Formula  Symmetry  Theory  Remark  Net magnetic moment [μB per atom]
Mg4Rh3Ag  R-3m  r2SCAN+rVV10  -  0.00
La4Ag3Ga  P4/mmm  r2SCAN  the magnetic order is undecided  0.04
BiCuP2Se6  R-3  r2SCAN+rVV10  -  0.00
Ca2Nd2NiMnO8  Cmme  r2SCAN  4f moments left out; the magnetic order is undecided  0.12